DFT results

Compound, Case, Theory, Remark, Average ICOHP of the Br-Al bonds for added Br coordinated to 1 Al [eV], "Mean BO(Br–Al) by ICOBI, added Br bonded to 1 Al"
"AlN(10-10) terminated by one OH per top Al and one H per top N, after OH→Br substitution of 2.2 per nm²", 0.93 nm² surface cell, r²SCAN+rVV10, from a provisional projection; the starting surface has a lower form, -6.42, 0.83
HBr-modified α-Al2O3(1-102) (6.6 molecules/nm² adsorbed on the bare surface), 1.22 nm² surface cell, r²SCAN+rVV10, "a rebuilt layer, which a real surface needn't reach; from a provisional projection", -5.84, 0.74